Computed values

We ran LDA on V3MoO6 (space group R3) (+2.4% biaxial strain in the (0001) plane) (remark: doubtful: the result may owe much to the strain of another method's geometry) and found that its DOS near E_F (about ±0.2 eV) is 0.755 states/eV per atom, its spin polarisation of the electronic states near the Fermi level is 58.14 % and its largest on-site spin moment is 1.046 μB.